Computed values

a-HfO$_{2}$ slab with 6.7 surface OH per nm², reaction [C8H17O3P]H* + HfCp(NMe2)3 → [C8H17O3P]Hf(C5H5)(NMe2)2* + HNMe2 (HfCp(NMe2)3 = (cyclopentadienyl)tris(dimethylamido)hafnium) at a full inhibitor layer of octylphosphonic acid (bound by OctPO3H2 + OH* → PC8H17O3* + H* + H2O; 5.0 per nm²), less one molecule per cell,, 1.19 nm² cell, gas at 10 Pa
functional: transition-state theory on rev-vdW-DF2//r2SCAN+rVV10
remark: not checked against measurements; from a constrained structure, not a true saddle; one patch of a glass that a learned potential made; the final products' energy is unknown; the reference layer relaxed to a lower form; with estimated vibrations
log10 of the net rate per site in s⁻¹, ignoring competing reactions (150 °C): -62.1
log10 of the net rate per site in s⁻¹, ignoring competing reactions (250 °C): -51.6
log10 of the net rate per site in s⁻¹, ignoring competing reactions (350 °C): -44.5